First-principles data

[DFT (LDA)] Zn₆CdMgO₈ [Pm, monoclinic], N replacing O (NO) (site 5 of 8), substituted fraction x = 1/16 (remark: doubtful: it includes the strain energy of another functional's geometry): energy of substitution = 4.50 eV
[DFT (LDA)] TlMgCsCl₆(112̄0) surface [P312, trigonal], 13.3 Å thick film: computed electronic band gap = 1.70 eV
[DFT-r2SCAN] calcium hexafluoroplatinate (CaPtF₆) [R3̄, rhombohedral], Lu replacing Ca (LuCa), substituted fraction x = 1/4 (remark: doubtful): cell length a = 5.242 angstrom, length of lattice vector c = 14.86 angstrom
[r2SCAN+rVV10] Sc2NiGa [P4/mmm], neutral Ga vacancy, 32-atom cell: near-Fermi-level density of states (DOS, window half-width ≈ 0.4 eV) = 0.604 states/eV per atom
[DFT-r2SCAN] Cr₂PbK₂O₈ [R3̄m, rhombohedral], neutral vacant Cr site (VCr), 26-atom supercell, elemental reference states (remark: doubtful): energy of formation = 11.19 eV
[PET-MAD-S 1.6 (machine-learned potential)] MgScRhPd [F-43m] (remark: without LO-TO splitting): maximum zone-center phonon frequency (no LO-TO splitting) = 288 1/cm
[MACE-MPA-0 (machine-learned potential)] Pt3Al [P4/mbm], Fe substituting for Al, 1 in 8: energy of substitution = 2.26 eV
[HISS] MnAl [P4/mmm], (101) surface, 10.7 Å film: total magnetic moment per atom = 1.86 μB per atom
[DFT-r2SCAN] BiAuPd₁₄ [P4/mmm, tetragonal], neutral Bi-on-Pd antisite (BiPd) (site 5 of 5), 32-atom supercell, elemental reference states: energy of formation = -0.66 eV
[DFT-r2SCAN] MoW₃Ta₂N₆ [P3m1, trigonal], neutral vacant N site (VN) (next to 4 W), 48-atom supercell: average outward displacement of the defect's nearest neighbors = -0.157 angstrom, largest displacement magnitude among host-lattice atoms = 0.174 angstrom
[r2SCAN+SOC] AgAu₂Pd₆ [C2/m, monoclinic], neutral vacant Ag site (VAg), 36-atom supercell: near-Fermi-level density of states (DOS, window half-width ≈ 0.4 eV) = 1.206 states/eV per atom
[DFT (LDA)] RuAg(112̄0) surface [R3̄m, rhombohedral], 6.8 Å thick film (remark: doubtful: it includes the strain energy of another functional's geometry): surface formation energy = 2.12 J/m^2